DFT results

| Compound | System | Functional | Remark | Calculated band gap (counting any defect levels) [eV] |
|---|---|---|---|---|
| zinc blende Zn0.67Mg0.33O with Ga on 8.33% of the cation sites and compensating vacancies on 4.17% of the cation sites | stress-free, one quasi-random Zn26Mg16Ga4O48 cell | GGA-PBEsol | the same calculation in HSE06 missed its lab check | 1.05 |
| non-polar orthorhombic (Pbcn) Hf0.5Zr0.5O2 with Ge on 3.12% of the cation sites and Ce on 3.12% of the cation sites | stress-free, one quasi-random Hf15Zr15GeCeO64 cell | r2SCAN+rVV10 | not checked against measurements | 2.60 |
| ZB BeO containing 4.17% magnesium (cation basis) | fully relaxed Be46Mg2O48 supercell, one special quasi-random structure | HSE06 on r2SCAN+rVV10 geometries | this method missed its lab check | 8.62 |
| Ca/Si co-substituted wurtzite Al0.75Sc0.25N with cation-site fractions of 4.17% Ca and 4.17% Si | fully relaxed Al32Sc12Si2Ca2N48 supercell, one special quasi-random structure | HSE06 on r2SCAN+rVV10 geometries | this method missed its lab check | 4.22 |